{"compound": "MoP2", "space_group": "Cmc21", "method": "PBEsol", "electronic DOS in a window of about ±0.4 eV centered on the Fermi energy [states/eV per atom]": 0.178}
{"compound": "MgAlScCd", "space_group": "I4/mmm", "method": "LAK", "electronic DOS in a window of about ±0.4 eV centered on the Fermi energy [states/eV per atom]": 0.384}
{"compound": "Hf2ZrAlN", "space_group": "Cmc21", "method": "PBEsol", "electronic DOS in a window of about ±0.4 eV centered on the Fermi energy [states/eV per atom]": 0.539, "polycrystalline shear modulus in the Voigt-Reuss-Hill approximation [GPa]": 100.1, "aggregate Young's modulus Y (VRH) [GPa]": 247.2, "highest zone-center phonon frequency of the computed cell [cm^-1]": 544.6, "ΔE_mix vs. Cmcm Hf3AlN and Cmcm Zr3AlN [meV/atom]": -0.888, "Poisson's ratio (Hill)": 0.235}
{"compound": "La3Pd2Ge4", "space_group": "C2/m", "method": "PBEsol", "electronic DOS in a window of about ±0.4 eV centered on the Fermi energy [states/eV per atom]": 0.575}
{"compound": "RuCuAl3", "space_group": "I4mm", "system": "neutral H interstitial (H_i), supercell size: 25 atoms", "method": "r2SCAN", "electronic DOS in a window of about ±0.4 eV centered on the Fermi energy [states/eV per atom]": 0.291}
{"compound": "V5Sn", "space_group": "Cmmm", "method": "LDA", "electronic DOS in a window of about ±0.4 eV centered on the Fermi energy [states/eV per atom]": 0.996}
{"compound": "W2IrPt", "space_group": "P4/mmm", "method": "optPBE-vdW", "electronic DOS in a window of about ±0.4 eV centered on the Fermi energy [states/eV per atom]": 0.658}
{"compound": "Zr4MnRh3", "space_group": "P4/mmm", "system": "Hf substituting for Zr (8-fold site), 1 in 16", "method": "vdW-DF-C09", "electronic DOS in a window of about ±0.4 eV centered on the Fermi energy [states/eV per atom]": 0.788}
{"compound": "YTiAu6", "space_group": "Pmm2", "method": "r2SCAN", "electronic DOS in a window of about ±0.4 eV centered on the Fermi energy [states/eV per atom]": 0.478}
{"compound": "Pt5Ni3Si8", "space_group": "Pm", "system": "substitutional Ru on the Ni site (RuNi) (site 1 of 3), 1/6 substitution", "method": "vdW-DF-C09", "electronic DOS in a window of about ±0.4 eV centered on the Fermi energy [states/eV per atom]": 0.248}
{"compound": "ScRhCoIn", "space_group": "F-43m", "system": "neutral Sc antisite on the Rh site (ScRh), supercell size: 32 atoms", "method": "HSE12", "electronic DOS in a window of about ±0.4 eV centered on the Fermi energy [states/eV per atom]": 0.413, "electron spin polarization in an energy window around EF [%]": -6.35, "net spin magnetic moment per cell [Bohr magnetons]": 7.261, "maximum local spin moment [Bohr magnetons]": 1.769}
{"compound": "VHf2SeS5", "space_group": "Cm", "method": "rVV10", "electronic DOS in a window of about ±0.4 eV centered on the Fermi energy [states/eV per atom]": 0.414, "electron spin polarization in an energy window around EF [%]": 84.02, "maximum local spin moment [Bohr magnetons]": 1.109, "ΔE_mix vs. P-31m VHf2Se6 and P-31m VHf2S6 [meV/atom]": -0.188}
{"compound": "ZrAgAl", "space_group": "P31m", "method": "r2SCAN+SOC", "electronic DOS in a window of about ±0.4 eV centered on the Fermi energy [states/eV per atom]": 0.473}
{"compound": "Fe3CoPtNi3", "space_group": "Fmmm", "method": "HSE06", "electronic DOS in a window of about ±0.4 eV centered on the Fermi energy [states/eV per atom]": 0.245, "electron spin polarization in an energy window around EF [%]": -27.47, "maximum local spin moment [Bohr magnetons]": 3.376}
{"compound": "Ca7Sn2GeN2", "space_group": "Cmmm", "method": "HSE06", "electronic DOS in a window of about ±0.4 eV centered on the Fermi energy [states/eV per atom]": 0.117}
{"compound": "SrCa3Ag4", "space_group": "P4/mmm", "method": "SOGGA", "electronic DOS in a window of about ±0.4 eV centered on the Fermi energy [states/eV per atom]": 0.673}
{"compound": "FeIr2Al4", "space_group": "P4/mmm", "method": "LDA", "electronic DOS in a window of about ±0.4 eV centered on the Fermi energy [states/eV per atom]": 0.365}
{"compound": "BaAg2GeSe4", "space_group": "I-42m", "method": "LDA", "electronic DOS in a window of about ±0.4 eV centered on the Fermi energy [states/eV per atom]": 0.042}
{"compound": "Mg4IrPdIn2", "space_group": "P-6m2", "method": "SG4", "electronic DOS in a window of about ±0.4 eV centered on the Fermi energy [states/eV per atom]": 0.446}
{"compound": "PtCuTe4", "space_group": "P2/m", "method": "v2-sregTM", "electronic DOS in a window of about ±0.4 eV centered on the Fermi energy [states/eV per atom]": 0.494}
{"compound": "Ti6NbMoC4", "space_group": "R3m", "system": "neutral Ti vacancy (VTi) (site 1 of 2), supercell size: 24 atoms", "method": "r2SCAN+SOC", "electronic DOS in a window of about ±0.4 eV centered on the Fermi energy [states/eV per atom]": 0.603}
{"compound": "Ag4Al3", "space_group": "Immm", "method": "HSE06", "electronic DOS in a window of about ±0.4 eV centered on the Fermi energy [states/eV per atom]": 0.229}
{"compound": "Heusler FeCo2Ge", "space_group": "Fm-3m", "system": "Ga substituting for Ge, 1 in 8", "method": "r2SCAN+rVV10", "electronic DOS in a window of about ±0.4 eV centered on the Fermi energy [states/eV per atom]": 0.205, "electron spin polarization in an energy window around EF [%]": 48.74, "net spin magnetic moment per cell [Bohr magnetons]": 47, "maximum local spin moment [Bohr magnetons]": 3.115}
{"compound": "Pd3In", "space_group": "Pm-3m", "system": "substitutional Be on the Pd site (BePd), 1/24 substitution", "method": "SCAN+rVV10", "electronic DOS in a window of about ±0.4 eV centered on the Fermi energy [states/eV per atom]": 0.563}